Cu4Au2Zn (I4/mmm) by r2SCAN => field gradient Vzz (Cu) 2.75 ×10²¹ V/m², field gradient's asymmetry (Cu) 0.56, quadrupole coupling size (Cu) 14.6 MHz, highest NQR line (Cu) 7.69 MHz, field gradient Vzz (Zn) 2.36 ×10²¹ V/m², field gradient's asymmetry (Zn) 0.00